DFT results

Q: What does r2SCAN+rVV10 give for AgBiS in Pnma?
A: The net moment is 0.00 μB/atom.

Q: What does r²SCAN give for Au15Pd2Sr2 in R-3m?
A: The net moment is 0.00 μB/atom.